r²SCAN gives Na replacing Ga (NaGa) in monoclinic Ga2O3 (defect charge -2, Ga site with coordination number 6, local symmetry Cs) a minimum Na-O bond distance at the defect in the 80-site cell with one k-point of 2.106 Å and a total spin magnetic moment of 0 μ_B.